{"compound": "reduced-density amorphous InGaZnO4 (ρ = 5.53 g cm⁻³)", "system": "O atom (bonded to 3 Ga; 2.80 Å from the defect) at an O vacancy (charge 0; the missing O was bonded to 2 Ga and 2 Zn; nearest metals Ga at 1.2 Å, Zn at 1.8 Å, Zn at 1.9 Å, Ga at 2.6 Å and Ga at 2.9 Å)", "method": "HSE06 on r2SCAN geometries", "remark": "such values missed their lab check; a learned potential made the glass", "quadrupole coupling C_Q of ¹⁷O [MHz]": 6.52}